Formula, Symmetry, Theory, Result
Mg4MnSe5, Cm, r2SCAN, ⟨μ_spin(Mn)⟩ including induced moments 4.95 Bohr magnetons
PdGeSb, "P21/c, No. 14", r2SCAN, C44 75.3 GPa; C55 70.8 GPa; C66 21.6 GPa; C15 6.0 GPa; C25 -1.1 GPa; C35 -3.9 GPa
ScTaIr6, "P4/mmm, No. 123", r2SCAN, C11 457 GPa; C12 227 GPa; C13 223 GPa; C33 450 GPa; C44 223 GPa; C66 231 GPa
pyrochlore Nd2Ru2O7, -, r2SCAN, G 86.0 GPa; Young's modulus (Y) 226 GPa; ν 0.31; ρ 7.16 g/cm3; bulk modulus B 201 GPa; A_U 0.02
Ti2AlSb3, "P-4m2, No. 115", r2SCAN, interband part of Im ε(ω) at a photon energy of 0.5 eV 26; interband part of Im ε(ω) at a photon energy of 0.75 eV 23; interband part of Im ε(ω) at a photon energy of 1 eV 20; interband part of Im ε(ω) at a photon energy of 1.25 eV 15; interband part of Im ε(ω) at a photon energy of 1.5 eV 15; interband part of Im ε(ω) at a photon energy of 2 eV 22
Y2CuAl2, "C2/m, No. 12", r2SCAN, C44 58.7 GPa; C55 39.8 GPa; C66 43.7 GPa; C15 -3.8 GPa; C25 4.3 GPa; C35 -3.7 GPa
CaAuBi2, "I4/mmm, No. 139", r2SCAN+rVV10, volume-normalized absorption cross section of a small nanosphere in water (400–700 nm) 17 μm²/μm³; volume-normalized absorption cross section of a small nanosphere in water (700–1350 nm) 4.6 μm²/μm³
Cs2Ho2PuS6, C2/m, r2SCAN+rVV10 shifted to the HSE06 gap, n(589 nm) nearly ⊥ ab 2.10; refractive index at 589 nm in a direction 32° from the a axis 2.32; RI at 589 nm (vibration direction 33° from b) 2.38
Sc2NS, P63/mmc, r2SCAN, C11 282 GPa; C12 79.0 GPa; C13 79.0 GPa; C33 304 GPa; C44 116 GPa
BiSb, "P2/m, No. 10", r2SCAN+rVV10, volume per atom 33.5 A^3/atom
orthorhombic perovskite NaVF3, -, r2SCAN+U, avg. Bader charge (Na) 0.91 e; avg. Bader charge (V) 1.61 e; avg. Bader charge (F) -0.84 e
La3In2Ga4, "C2/m, No. 12", r2SCAN, ħω_p 3.08 eV; rms electron group velocity at E_F 4.58 ×10⁵ m/s; resistivity–mean free path product (ρλ) 24.9 ×10⁻¹⁶ Ω m²; lowest free-carrier plasma energy 2.68 eV; highest plasma frequency ω_p in any direction 3.37 eV; ρλ along the most favorable axis 21.6 ×10⁻¹⁶ Ω m²
Y6SnGe2Se3, "C2/m, No. 12", r2SCAN+rVV10, volume-normalized absorption cross section of a small nanosphere in water (400–700 nm) 16 μm²/μm³; volume-normalized absorption cross section of a small nanosphere in water (700–1350 nm) 6.9 μm²/μm³
La3Mg7In4, "C2/m, No. 12", r2SCAN, ħω_p 2.38 eV; rms electron group velocity at E_F 4.01 ×10⁵ m/s; resistivity–mean free path product (ρλ) 37.8 ×10⁻¹⁶ Ω m²; lowest free-carrier plasma energy 2.03 eV; highest plasma frequency ω_p in any direction 2.77 eV; ρλ along the most favorable axis 29.0 ×10⁻¹⁶ Ω m²
La4CuGa, "P21/m, No. 11", r2SCAN, volume per atom 28.8 A^3/atom
NaBiZn2F8, "Cmmm, No. 65", r2SCAN shifted to the HSE06 gap, "absorption threshold for vertical transitions at α = 1 μm⁻¹ 6.17 eV; calculated onset–gap separation (E_onset − E_gap) 0.33 eV; absorption threshold for vertical transitions at α = 10 μm⁻¹ 6.19 eV; direct optical absorption coefficient α at λ = 589 nm 0.00 per μm; ideal solar cell efficiency η (thickness L = 0.5 μm, direct absorption) 0.0 %"